First-principles data

When monolayer Al₂Se₃ in the α-In₂Se₃ structure (coherent polarization switching at fixed lattice, from fourfold-coordinated metal at the bottom and sixfold at the top, s = path length over all atoms) is calculated with r²SCAN+rVV10 (remark: not checked against measurements), the height of the middle anion above the metals' mean at s = 2.14 Å is 0.05 Å and the height of the middle anion above the metals' mean at s = 2.36 Å is 0.00 Å.